Computed values

[r2SCAN meta-GGA] bare GaSb(110), recoil ejection of Ga from the surface, kick along the outward normal to the Ga atom, which has 3 Ga-Sb bonds to the surface and lies 0.77 Å below the highest atom, 1.58 nm² cell at 0 K: pre-kick mean Ga-Sb bond length to the surface = 2.63 angstrom, Bader effective charge of the struck gallium atom before momentum transfer = 0.32 e, average Bader charge on the bonded Sb neighbours prior to recoil = -0.30 e